Simulation summary

Task: estimate the vdW-DF-cx result for the neutral Fe_Ge defect in Fe₆BGe₂ [P6̄2m] (vs. pure elements, 27 atoms/cell) (remark: doubtful: it includes the strain energy of another functional's geometry).
Answer: defect formation enthalpy ΔH_f 1.23 eV